Simulation summary

When PbAs2S2Te2 [R-3m, No. 166] is calculated with LDA, the calculated band gap is 0.24 eV.
We ran PBEsol on CuLaScO4 [I4mm, No. 107] and found that its calculated band gap is 0.00 eV.